vdW-DF2 gives Al4Ni4CoTi (010) [Cm] (d_slab = 4.1 Å) (remark: doubtful: it includes the strain energy of another functional's geometry) a surface energy of 1.4 J/m2.
GGA-PBEsol gives a neutral magnesium monovacancy (10-fold site) in Mg6Ba2Ge3 [P31m] (33 atoms per supercell) a density of states within about 0.4 eV of the Fermi level of 0.409 states/eV per atom.
LDA predicts that Sn4Co (010) [Ccce] (d_slab = 17.2 Å) (remark: doubtful: it includes the strain energy of another functional's geometry) has a surface energy of 0.7 J/m2.
vdW-DF3-opt1 gives the (110) surface of Sc2W2C3 [C2/m] (9.1 Å film) a work function of 3.1 eV.
HSE predicts that the (001) surface of InGa2AlS6 [C2/c] (6.2 Å film) has an electron affinity of 3.9 eV.
GGA-PBEsol predicts that PtRhFeMg [F-43m] has a density of states within about 0.2 eV of the Fermi level of 0.941 states/eV per atom, a mean Fermi velocity of 2.091 10⁵ m/s, a spin polarisation near the Fermi level of -80.90 %, an elastic constant C11 of 174.5 GPa, an elastic constant C12 of 178.9 GPa and an elastic constant C44 of 102.1 GPa.
AM05 gives AlAuTi [I4mm] a density of states within about 0.4 eV of the Fermi level of 0.646 states/eV per atom.
r2SCAN+D3(BJ) gives MgCdO2 [Pmmn] a hole mass (harmonic mean over directions) of 1.297 m_e.